DFT results

With r²SCAN+rVV10, we obtain for K3Ag2Cl6 (space group I4/mmm, #139) a formation energy of -1.54 eV/atom.
Calculations on NH4NaS (space group R-3m, #166) with r²SCAN+rVV10 yield an energy above hull of 17 meV/atom, a cohesive energy of 3.17 eV/atom and a density of 1.41 g/cm³.